Relaxed structures from a DFT study of the reaction AlCl3 → AlCl2* + Cl* (dissociative adsorption) on bare Ge(100), with buckled dimers (p(2×2))

They can include metastable forms and reference structures, such as a clean host or a free molecule. Learned potentials proposed many of the starting structures, and made any amorphous part.

A slab (AlCl3Ge56H16), relaxed in r2SCAN+rVV10 with the first 32 atoms held:
76
Lattice="11.3135 0 0 0 11.3135 0 0 0 25" pbc="T T F"
H 3.683 0.842 6.007
H 9.322 0.855 6
H 4.815 1.974 6.007
H 10.459 1.992 6
H 0.855 3.665 6
H 6.498 3.683 6.007
H 1.992 4.802 6
H 7.63 4.815 6.007
H 3.665 6.511 6
H 9.34 6.498 6.007
H 4.802 7.649 6
H 10.472 7.63 6.007
H 0.842 9.34 6.007
H 6.511 9.322 6
H 1.974 10.472 6.007
H 7.649 10.459 6
Ge 2.828 0 6.938
Ge 8.485 0 6.938
Ge 0 2.828 6.938
Ge 5.657 2.828 6.938
Ge 2.828 5.657 6.938
Ge 8.485 5.657 6.938
Ge 0 8.485 6.938
Ge 5.657 8.485 6.938
Ge 1.414 1.414 8.352
Ge 7.071 1.414 8.352
Ge 4.243 4.243 8.352
Ge 9.899 4.243 8.352
Ge 1.414 7.071 8.352
Ge 7.071 7.071 8.352
Ge 4.243 9.899 8.352
Ge 9.899 9.899 8.352
Ge 5.656 0.007 9.766
Ge 11.3 0.005 9.761
Ge 8.528 2.776 9.754
Ge 2.792 2.87 9.767
Ge 0.033 5.639 9.751
Ge 5.647 5.664 9.76
Ge 2.859 8.443 9.76
Ge 8.443 8.531 9.757
Ge 9.9 7.084 11.046
Ge 4.22 1.448 11.115
Ge 7.075 4.19 11.069
Ge 1.422 9.875 11.094
Ge 9.923 1.395 11.261
Ge 1.408 4.264 11.274
Ge 4.248 7.05 11.253
Ge 7.049 9.934 11.251
Ge 8.517 5.628 12.375
Ge 5.635 2.86 12.52
Ge 11.279 8.483 12.482
Ge 2.821 11.299 12.478
Ge 8.451 0.04 12.722
Ge 0.007 2.826 12.718
Ge 2.846 5.655 12.747
Ge 5.63 8.512 12.678
Ge 7.194 7.028 13.841
Ge 9.72 4.191 14.028
Ge 1.583 1.462 14.071
Ge 7.106 1.61 14.093
Ge 4.242 4.125 14.129
Ge 1.472 7.256 14.064
Ge 9.889 9.836 14.056
Ge 4.101 9.891 14.063
Ge 10.701 6.266 14.823
Ge 4.985 0.705 14.874
Ge 0.736 10.64 14.887
Ge 6.342 5.081 15.056
Ge 8.932 7.947 15.323
Ge 3.277 2.396 15.71
Ge 8.078 3.288 15.734
Ge 2.425 8.933 15.701
Cl 6.315 9.786 17.143
Cl 6.051 6.278 17.204
Al 7.514 8.03 17.369
Cl 8.482 7.788 19.214

A slab (AlCl3Ge56H16), relaxed in r2SCAN+rVV10 with the first 32 atoms held:
76
Lattice="11.3135 0 0 0 11.3135 0 0 0 25" pbc="T T F"
H 3.683 0.842 6.007
H 9.322 0.855 6
H 4.815 1.974 6.007
H 10.459 1.992 6
H 0.855 3.665 6
H 6.498 3.683 6.007
H 1.992 4.802 6
H 7.63 4.815 6.007
H 3.665 6.511 6
H 9.34 6.498 6.007
H 4.802 7.649 6
H 10.472 7.63 6.007
H 0.842 9.34 6.007
H 6.511 9.322 6
H 1.974 10.472 6.007
H 7.649 10.459 6
Ge 2.828 0 6.938
Ge 8.485 0 6.938
Ge 0 2.828 6.938
Ge 5.657 2.828 6.938
Ge 2.828 5.657 6.938
Ge 8.485 5.657 6.938
Ge 0 8.485 6.938
Ge 5.657 8.485 6.938
Ge 1.414 1.414 8.352
Ge 7.071 1.414 8.352
Ge 4.243 4.243 8.352
Ge 9.899 4.243 8.352
Ge 1.414 7.071 8.352
Ge 7.071 7.071 8.352
Ge 4.243 9.899 8.352
Ge 9.899 9.899 8.352
Ge 5.654 0.009 9.766
Ge 11.3 0.006 9.761
Ge 8.528 2.776 9.753
Ge 2.791 2.87 9.767
Ge 0.032 5.64 9.75
Ge 5.647 5.665 9.761
Ge 2.86 8.443 9.76
Ge 8.442 8.531 9.756
Ge 9.899 7.084 11.045
Ge 4.219 1.45 11.116
Ge 7.075 4.19 11.069
Ge 1.423 9.876 11.092
Ge 7.049 9.935 11.25
Ge 9.923 1.394 11.262
Ge 1.409 4.266 11.273
Ge 4.249 7.05 11.254
Ge 8.515 5.63 12.375
Ge 5.635 2.861 12.521
Ge 11.278 8.486 12.477
Ge 2.82 11.298 12.479
Ge 8.45 0.039 12.721
Ge 0.009 2.827 12.718
Ge 2.846 5.655 12.749
Ge 5.631 8.514 12.68
Ge 7.196 7.032 13.846
Ge 9.716 4.186 14.027
Ge 1.589 1.47 14.073
Ge 7.101 1.606 14.092
Ge 4.246 4.128 14.131
Ge 1.468 7.258 14.059
Ge 9.895 9.84 14.052
Ge 4.1 9.89 14.063
Ge 10.698 6.263 14.82
Ge 4.982 0.703 14.877
Ge 0.742 10.648 14.884
Ge 6.348 5.082 15.061
Ge 8.94 7.951 15.323
Ge 3.281 2.4 15.712
Ge 8.077 3.282 15.732
Ge 2.423 8.932 15.698
Cl 6.293 9.785 17.1
Cl 6.071 6.274 17.216
Al 7.51 8.046 17.362
Cl 8.468 7.856 19.217

A slab (AlCl3Ge56H16), relaxed in r2SCAN+rVV10 with the first 32 atoms held:
76
Lattice="11.3135 0 0 0 11.3135 0 0 0 25" pbc="T T F"
H 3.683 0.842 6.007
H 9.322 0.855 6
H 4.815 1.974 6.007
H 10.459 1.992 6
H 0.855 3.665 6
H 6.498 3.683 6.007
H 1.992 4.802 6
H 7.63 4.815 6.007
H 3.665 6.511 6
H 9.34 6.498 6.007
H 4.802 7.649 6
H 10.472 7.63 6.007
H 0.842 9.34 6.007
H 6.511 9.322 6
H 1.974 10.472 6.007
H 7.649 10.459 6
Ge 2.828 0 6.938
Ge 8.485 0 6.938
Ge 0 2.828 6.938
Ge 5.657 2.828 6.938
Ge 2.828 5.657 6.938
Ge 8.485 5.657 6.938
Ge 0 8.485 6.938
Ge 5.657 8.485 6.938
Ge 1.414 1.414 8.352
Ge 7.071 1.414 8.352
Ge 4.243 4.243 8.352
Ge 9.899 4.243 8.352
Ge 1.414 7.071 8.352
Ge 7.071 7.071 8.352
Ge 4.243 9.899 8.352
Ge 9.899 9.899 8.352
Ge 11.309 0.004 9.763
Ge 8.514 2.8 9.759
Ge 2.794 2.865 9.756
Ge 0.014 5.645 9.757
Ge 5.642 5.672 9.766
Ge 2.875 8.438 9.763
Ge 8.449 8.519 9.756
Ge 5.668 11.299 9.757
Ge 4.228 1.428 11.08
Ge 7.082 4.231 11.096
Ge 9.885 7.085 11.08
Ge 1.44 9.872 11.089
Ge 9.909 1.405 11.243
Ge 1.413 4.271 11.25
Ge 7.043 9.9 11.25
Ge 4.259 7.056 11.28
Ge 2.831 0.002 12.471
Ge 5.611 2.857 12.465
Ge 8.456 5.702 12.466
Ge 11.31 8.483 12.473
Ge 0.027 2.812 12.682
Ge 2.832 5.643 12.741
Ge 5.67 8.482 12.742
Ge 8.502 11.287 12.681
Ge 6.988 1.429 13.992
Ge 9.884 4.324 13.996
Ge 1.568 1.447 14.061
Ge 4.249 4.113 14.079
Ge 7.2 7.064 14.08
Ge 1.457 7.234 14.069
Ge 9.864 9.747 14.062
Ge 4.078 9.856 14.068
Ge 0.691 10.621 14.837
Ge 4.838 0.709 14.887
Ge 10.606 6.474 14.892
Ge 7.8 3.511 14.997
Ge 6.045 5.267 15.312
Ge 3.216 2.458 15.695
Ge 8.854 8.1 15.698
Ge 2.38 8.933 15.683
Cl 8.116 3.174 17.337
Al 6.494 4.821 17.723
Cl 4.944 3.836 18.749
Cl 7.518 6.364 18.725

A slab (AlCl3Ge56H16), relaxed in r2SCAN+rVV10 with the first 32 atoms held:
76
Lattice="11.3135 0 0 0 11.3135 0 0 0 25" pbc="T T F"
H 3.683 0.842 6.007
H 9.322 0.855 6
H 4.815 1.974 6.007
H 10.459 1.992 6
H 0.855 3.665 6
H 6.498 3.683 6.007
H 1.992 4.802 6
H 7.63 4.815 6.007
H 3.665 6.511 6
H 9.34 6.498 6.007
H 4.802 7.648 6
H 10.472 7.63 6.007
H 0.842 9.34 6.007
H 6.511 9.322 6
H 1.974 10.472 6.007
H 7.648 10.459 6
Ge 2.828 0 6.938
Ge 8.485 0 6.938
Ge 0 2.828 6.938
Ge 5.657 2.828 6.938
Ge 2.828 5.657 6.938
Ge 8.485 5.657 6.938
Ge 0 8.485 6.938
Ge 5.657 8.485 6.938
Ge 1.414 1.414 8.352
Ge 7.071 1.414 8.352
Ge 4.243 4.243 8.352
Ge 9.899 4.243 8.352
Ge 1.414 7.071 8.352
Ge 7.071 7.071 8.352
Ge 4.243 9.899 8.352
Ge 9.899 9.899 8.352
Ge 11.312 0.003 9.767
Ge 8.52 2.793 9.761
Ge 2.785 2.871 9.752
Ge 0.009 5.649 9.754
Ge 5.643 5.674 9.763
Ge 2.872 8.443 9.766
Ge 8.442 8.525 9.754
Ge 5.665 11.301 9.753
Ge 4.215 1.425 11.066
Ge 7.083 4.23 11.087
Ge 9.882 7.093 11.074
Ge 1.446 9.876 11.106
Ge 1.399 4.269 11.247
Ge 7.044 9.908 11.25
Ge 9.915 1.396 11.251
Ge 4.263 7.058 11.277
Ge 5.616 2.839 12.437
Ge 2.841 0.011 12.492
Ge 8.467 5.691 12.455
Ge 11.302 8.483 12.482
Ge 0.021 2.816 12.693
Ge 2.822 5.653 12.723
Ge 5.659 8.5 12.74
Ge 8.492 11.289 12.692
Ge 7.032 1.5 13.964
Ge 4.187 4.059 14.036
Ge 9.839 4.295 13.987
Ge 1.57 1.461 14.072
Ge 7.246 7.121 14.058
Ge 1.463 7.236 14.072
Ge 9.862 9.751 14.076
Ge 4.102 9.888 14.096
Ge 0.697 10.629 14.837
Ge 4.933 0.721 14.942
Ge 10.633 6.42 14.89
Ge 6.227 5.071 14.953
Ge 8.001 3.324 15.269
Ge 3.225 2.441 15.725
Ge 8.897 8.076 15.716
Ge 2.385 8.943 15.681
Cl 5.969 5.188 17.381
Al 7.375 3.391 17.653
Cl 6.149 1.686 18.021
Cl 8.794 3.907 19.105

A slab (AlCl3Ge56H16), relaxed in r2SCAN+rVV10 with the first 32 atoms held:
76
Lattice="11.3135 0 0 0 11.3135 0 0 0 25" pbc="T T F"
H 3.683 0.842 6.007
H 9.322 0.855 6
H 4.815 1.974 6.007
H 10.459 1.992 6
H 0.855 3.665 6
H 6.498 3.683 6.007
H 1.992 4.802 6
H 7.63 4.815 6.007
H 3.665 6.511 6
H 9.34 6.498 6.007
H 4.802 7.649 6
H 10.472 7.63 6.007
H 0.842 9.34 6.007
H 6.511 9.322 6
H 1.974 10.472 6.007
H 7.649 10.459 6
Ge 2.828 0 6.938
Ge 8.485 0 6.938
Ge 0 2.828 6.938
Ge 5.657 2.828 6.938
Ge 2.828 5.657 6.938
Ge 8.485 5.657 6.938
Ge 0 8.485 6.938
Ge 5.657 8.485 6.938
Ge 1.414 1.414 8.352
Ge 7.071 1.414 8.352
Ge 4.243 4.243 8.352
Ge 9.899 4.243 8.352
Ge 1.414 7.071 8.352
Ge 7.071 7.071 8.352
Ge 4.243 9.899 8.352
Ge 9.899 9.899 8.352
Ge 11.31 0.004 9.765
Ge 8.521 2.793 9.756
Ge 2.789 2.866 9.761
Ge 0.014 5.646 9.756
Ge 5.642 5.672 9.759
Ge 2.873 8.44 9.761
Ge 8.448 8.525 9.761
Ge 5.667 11.3 9.757
Ge 4.226 1.426 11.08
Ge 7.085 4.228 11.077
Ge 9.887 7.087 11.078
Ge 1.441 9.872 11.093
Ge 9.912 1.401 11.251
Ge 1.398 4.266 11.259
Ge 4.26 7.055 11.27
Ge 7.047 9.916 11.26
Ge 5.627 2.851 12.444
Ge 8.462 5.688 12.442
Ge 2.831 0.002 12.479
Ge 11.309 8.483 12.478
Ge 0.005 2.815 12.709
Ge 2.831 5.645 12.727
Ge 5.669 8.484 12.728
Ge 8.498 11.309 12.71
Ge 6.997 1.491 14.01
Ge 4.249 4.095 14.035
Ge 9.823 4.317 14.007
Ge 7.219 7.065 14.034
Ge 1.565 1.444 14.073
Ge 1.464 7.226 14.067
Ge 9.869 9.749 14.075
Ge 4.087 9.851 14.07
Ge 4.862 0.699 14.875
Ge 10.618 6.45 14.874
Ge 0.698 10.615 14.866
Ge 7.85 3.465 15.233
Ge 6.071 5.244 15.233
Ge 3.241 2.45 15.674
Ge 8.865 8.071 15.675
Ge 2.398 8.915 15.685
Cl 8.42 2.898 17.27
Al 5.171 6.155 17.308
Cl 5.882 7.97 18.065
Cl 3.443 5.37 18.181

A slab (AlCl3Ge56H16), relaxed in r2SCAN+rVV10 with the first 32 atoms held:
76
Lattice="11.3135 0 0 0 11.3135 0 0 0 25" pbc="T T F"
H 3.683 0.842 6.007
H 9.322 0.855 6
H 4.815 1.974 6.007
H 10.459 1.992 6
H 0.855 3.665 6
H 6.498 3.683 6.007
H 1.992 4.802 6
H 7.63 4.815 6.007
H 3.665 6.511 6
H 9.34 6.498 6.007
H 4.802 7.649 6
H 10.472 7.63 6.007
H 0.842 9.34 6.007
H 6.511 9.322 6
H 1.974 10.472 6.007
H 7.649 10.459 6
Ge 2.828 0 6.938
Ge 8.485 0 6.938
Ge 0 2.828 6.938
Ge 5.657 2.828 6.938
Ge 2.828 5.657 6.938
Ge 8.485 5.657 6.938
Ge 0 8.485 6.938
Ge 5.657 8.485 6.938
Ge 1.414 1.414 8.352
Ge 7.071 1.414 8.352
Ge 4.243 4.243 8.352
Ge 9.899 4.243 8.352
Ge 1.414 7.071 8.352
Ge 7.071 7.071 8.352
Ge 4.243 9.899 8.352
Ge 9.899 9.899 8.352
Ge 11.31 0.003 9.766
Ge 8.521 2.792 9.756
Ge 2.791 2.865 9.759
Ge 0.015 5.646 9.756
Ge 5.641 5.672 9.76
Ge 2.871 8.441 9.763
Ge 8.447 8.524 9.757
Ge 5.666 11.3 9.757
Ge 4.225 1.426 11.082
Ge 7.084 4.227 11.077
Ge 9.886 7.088 11.074
Ge 1.441 9.873 11.099
Ge 9.912 1.399 11.251
Ge 1.406 4.268 11.256
Ge 4.259 7.057 11.272
Ge 7.042 9.909 11.256
Ge 5.628 2.849 12.447
Ge 8.461 5.692 12.437
Ge 2.832 0.004 12.487
Ge 11.301 8.484 12.481
Ge 0.014 2.817 12.697
Ge 2.834 5.648 12.734
Ge 5.664 8.485 12.735
Ge 8.493 11.299 12.7
Ge 7 1.475 14.001
Ge 4.251 4.092 14.044
Ge 9.834 4.314 13.985
Ge 7.216 7.063 14.035
Ge 1.561 1.453 14.074
Ge 1.46 7.231 14.07
Ge 9.859 9.752 14.076
Ge 4.083 9.853 14.083
Ge 4.866 0.7 14.887
Ge 10.614 6.445 14.869
Ge 0.688 10.625 14.852
Ge 7.868 3.449 15.192
Ge 6.102 5.223 15.227
Ge 3.238 2.451 15.683
Ge 8.859 8.065 15.673
Ge 2.377 8.932 15.691
Cl 8.451 2.919 17.239
Al 5.6 5.808 17.535
Cl 5.503 7.846 18.003
Cl 5.089 4.424 19.003

A slab (AlCl3Ge56H16), relaxed in r2SCAN+rVV10 with the first 32 atoms held:
76
Lattice="11.3135 0 0 0 11.3135 0 0 0 25" pbc="T T F"
H 3.683 0.842 6.007
H 9.322 0.855 6
H 4.815 1.974 6.007
H 10.459 1.992 6
H 0.855 3.665 6
H 6.498 3.683 6.007
H 1.992 4.802 6
H 7.63 4.815 6.007
H 3.665 6.511 6
H 9.34 6.498 6.007
H 4.802 7.649 6
H 10.472 7.63 6.007
H 0.842 9.34 6.007
H 6.511 9.322 6
H 1.974 10.472 6.007
H 7.649 10.459 6
Ge 2.828 0 6.938
Ge 8.485 0 6.938
Ge 0 2.828 6.938
Ge 5.657 2.828 6.938
Ge 2.828 5.657 6.938
Ge 8.485 5.657 6.938
Ge 0 8.485 6.938
Ge 5.657 8.485 6.938
Ge 1.414 1.414 8.352
Ge 7.071 1.414 8.352
Ge 4.243 4.243 8.352
Ge 9.899 4.243 8.352
Ge 1.414 7.071 8.352
Ge 7.071 7.071 8.352
Ge 4.243 9.899 8.352
Ge 9.899 9.899 8.352
Ge 11.307 0.006 9.764
Ge 8.513 2.8 9.758
Ge 2.793 2.866 9.757
Ge 0.013 5.647 9.757
Ge 5.64 5.673 9.765
Ge 2.874 8.439 9.762
Ge 8.447 8.522 9.756
Ge 5.667 11.301 9.757
Ge 4.227 1.429 11.082
Ge 7.08 4.232 11.093
Ge 9.884 7.087 11.081
Ge 1.44 9.872 11.089
Ge 9.907 1.405 11.245
Ge 1.412 4.273 11.25
Ge 4.258 7.056 11.281
Ge 7.041 9.902 11.251
Ge 2.826 0.005 12.472
Ge 5.61 2.862 12.466
Ge 8.449 5.705 12.462
Ge 11.307 8.486 12.474
Ge 0.023 2.816 12.682
Ge 2.83 5.645 12.742
Ge 5.668 8.485 12.742
Ge 8.497 11.29 12.684
Ge 6.988 1.436 13.998
Ge 9.88 4.332 13.989
Ge 1.563 1.451 14.06
Ge 4.248 4.115 14.081
Ge 7.197 7.065 14.08
Ge 1.46 7.24 14.071
Ge 9.861 9.75 14.063
Ge 4.076 9.859 14.069
Ge 0.686 10.627 14.839
Ge 4.836 0.711 14.887
Ge 10.607 6.479 14.884
Ge 7.8 3.521 14.999
Ge 6.041 5.273 15.316
Ge 3.211 2.459 15.696
Ge 8.854 8.099 15.696
Ge 2.379 8.938 15.686
Cl 8.14 3.214 17.342
Al 6.486 4.824 17.728
Cl 4.949 3.788 18.725
Cl 7.461 6.38 18.757

A slab (AlCl3Ge56H16), relaxed in r2SCAN+rVV10 with the first 32 atoms held:
76
Lattice="11.3135 0 0 0 11.3135 0 0 0 25" pbc="T T F"
H 3.683 0.842 6.007
H 9.322 0.855 6
H 4.815 1.974 6.007
H 10.459 1.992 6
H 0.855 3.665 6
H 6.498 3.683 6.007
H 1.992 4.802 6
H 7.63 4.815 6.007
H 3.665 6.511 6
H 9.34 6.498 6.007
H 4.802 7.648 6
H 10.472 7.63 6.007
H 0.842 9.34 6.007
H 6.511 9.322 6
H 1.974 10.472 6.007
H 7.648 10.459 6
Ge 2.828 0 6.938
Ge 8.485 0 6.938
Ge 0 2.828 6.938
Ge 5.657 2.828 6.938
Ge 2.828 5.657 6.938
Ge 8.485 5.657 6.938
Ge 0 8.485 6.938
Ge 5.657 8.485 6.938
Ge 1.414 1.414 8.352
Ge 7.071 1.414 8.352
Ge 4.243 4.243 8.352
Ge 9.899 4.243 8.352
Ge 1.414 7.071 8.352
Ge 7.071 7.071 8.352
Ge 4.243 9.899 8.352
Ge 9.899 9.899 8.352
Ge 8.541 2.789 9.747
Ge 0.004 0.007 9.768
Ge 2.781 2.871 9.752
Ge 5.642 5.678 9.756
Ge 11.301 5.659 9.767
Ge 2.869 8.461 9.767
Ge 8.446 8.517 9.764
Ge 5.672 11.274 9.753
Ge 4.223 1.412 11.04
Ge 7.127 4.25 11.045
Ge 9.862 7.096 11.123
Ge 1.447 9.896 11.126
Ge 1.386 4.274 11.244
Ge 9.924 1.394 11.256
Ge 4.253 7.069 11.261
Ge 7.039 9.878 11.273
Ge 5.683 2.816 12.324
Ge 2.829 0.071 12.521
Ge 8.415 5.703 12.512
Ge 0.009 8.488 12.501
Ge 11.304 2.849 12.715
Ge 2.812 5.664 12.689
Ge 8.507 11.274 12.684
Ge 5.658 8.447 12.777
Ge 4.359 4.147 13.823
Ge 7.029 1.484 13.92
Ge 9.79 4.297 14.032
Ge 1.502 1.473 14.128
Ge 1.448 7.212 14.089
Ge 9.847 9.733 14.086
Ge 4.051 9.833 14.08
Ge 7.134 6.996 14.185
Ge 4.954 0.634 14.83
Ge 10.601 6.419 14.896
Ge 0.666 10.608 14.891
Ge 7.811 3.418 15.221
Ge 3.401 2.481 15.409
Ge 5.972 5.125 15.421
Ge 8.865 8.054 15.72
Ge 2.363 8.917 15.71
Al 4.244 4.269 17.114
Cl 2.598 5.628 17.139
Cl 8.476 2.675 17.165
Cl 4.927 3.517 18.948
